perovskite YScO3(100) on a cubic PbTiO3(110) substrate / r2SCAN+rVV10 / ideal work of separation: 2.68 J m⁻² / shortest distance across the interface: 2.00 Å / interfacial dipole energy: 0.29 eV
cubic Bi4Si3O12(110) on a chalcopyrite CuBS2(101) substrate / r2SCAN+rVV10 / ideal work of separation: 0.87 J m⁻² / shortest distance across the interface: 1.37 Å / interfacial dipole energy: -0.80 eV
Fmmm Cs2P3(100) on Fm-3m GeTe(110) / r2SCAN+rVV10 / ideal work of separation: 0.35 J m⁻² / shortest distance across the interface: 2.49 Å / interfacial dipole energy: -1.97 eV
Pt(111) on MgO(001) (rock salt structure) / r2SCAN+rVV10 (remark: this method failed a lab check: a work of adhesion's change between two substrates) / ideal work of separation: 1.02 J m⁻² / interfacial work of adhesion (bounded above by 2γ of the metal): 1.02 J m⁻² / equilibrium contact angle: 121 ° [measured: Pt on MgO: work of adhesion 1.51 J/m² ((100) face, solid metal particles, ultrahigh vacuum, GISAXS particle shape)]
tetragonal SrNb4O6(001) on a cubic GaP(110) substrate / r2SCAN+rVV10 (remark: this method failed a lab check: work of separation) / ideal work of separation: 0.87 J m⁻²
hexagonal MnSb(10-10) on a spinel ZnAl2S4(110) substrate / r2SCAN+rVV10 (remark: this method failed a lab check: work of separation) / ideal work of separation: 0.73 J m⁻²
Re(0001) in contact with MgWO4(−111) (wolframite type) / r2SCAN+rVV10 (remark: this method failed a lab check: a work of adhesion's change between two substrates) / ideal work of separation: 1.42 J m⁻² / interfacial work of adhesion (bounded above by 2γ of the metal): 1.42 J m⁻² / equilibrium contact angle: 124 °
Y(0001) in contact with ScPO4(100) (zircon type) / r2SCAN+rVV10 (remark: this method failed its lab check) / ideal work of separation: 1.50 J m⁻² / interfacial work of adhesion (bounded above by 2γ of the metal): 1.50 J m⁻² / equilibrium contact angle: 76 °
MAX-phase Ti2AlN(0001) on a cubic Cu3TaS4(110) substrate / r2SCAN+rVV10 (remark: this method failed a lab check: work of separation) / ideal work of separation: 3.05 J m⁻²
cubic Ir(100) on a tetragonal BaSrTi2O6(110) [perovskite (100)] substrate / r2SCAN+rVV10 (remark: this method failed a lab check: work of separation) / ideal work of separation: 2.96 J m⁻²
cubic NiAl(110) on a cubic Na2S(111) substrate / r2SCAN+rVV10 (remark: this method failed a lab check: work of separation) / ideal work of separation: 0.55 J m⁻²
AlB2-type YSi2(10-10) on a hexagonal Na3As(10-11) substrate / r2SCAN+rVV10 (remark: this method failed a lab check: work of separation) / ideal work of separation: 0.82 J m⁻²